Computed values

WC run on InGaSb2 (I-42d), (110) surface, 13.4 Å film finished: E_vac − E_CBM = 3.85 eV
N12 run on (010)-oriented scandium(III) sulfide surface (C2/c), thickness t = 5.4 Å finished: E_vac − E_CBM = 3.63 eV
GGA-PBEsol run on (010)-oriented BiPb2ScO6 surface (P21/c), thickness t = 8.8 Å finished: E_vac − E_CBM = 4.96 eV
TASK run on (100)-oriented ordered Ga0.2Al0.8P0.2As0.8 surface (Imm2), thickness t = 8.0 Å finished: E_vac − E_CBM = 3.66 eV
HISS+SOC run on BeCdHgTe3 (Cm), (010) surface, 8.7 Å film finished: E_vac − E_CBM = 3.38 eV
r²SCAN run on (100)-oriented Al2InAs2Sb surface (I-4m2), thickness t = 6.3 Å finished: E_vac − E_CBM = 4.75 eV
GGA-PBEsol run on YFBr2, Te substituting for Br in a sheet, 1 in 18 finished: E_vac − E_CBM = 5.67 eV
HISS run on GeSe, Al substituting for Ge in a sheet, 6.25% Al (remark: doubtful) finished: E_vac − E_CBM = 3.31 eV